Calculated properties

Crystal & Symmetry & Functional & Remark & Formation energy from the elements [eV per atom] \\
\hline
tetragonal Al4 As4 In1 Sb1 & I$\bar{4}$m2 & PBEsol & - & -0.30 \\
monoclinic Cr1 Hf2 N6 Ti1 Zr2 & C2 & r2SCAN & not the ground state & -1.68 \\